Computed values

## Ca2PtAu (P21/m), (110) surface, 10.2 Å film
HISS results
remark: doubtful: it includes the strain energy of another functional's geometry
surface formation energy: 1.00 J/m²

## CdHg3Zn4S8 (P3m1), neutral Hg vacancy (site 1 of 3), 48-atom cell, from the pure elements
r2SCAN results
energy of formation: 2.28 eV